At the r2SCAN+rVV10 level, Zr2PtSb4 [P21/m] shows a mean atomic volume of 22.9 Å³ per atom. At the r2SCAN level, Cu3O4 [Pnnm] shows a calculated E_g of 0.00 eV.